We ran DFT-r2SCAN on monoclinic cadmium phosphate (Cd3(PO4)2) (space group P2_1/c) and found that its calculated least direct gap is 3.40 eV.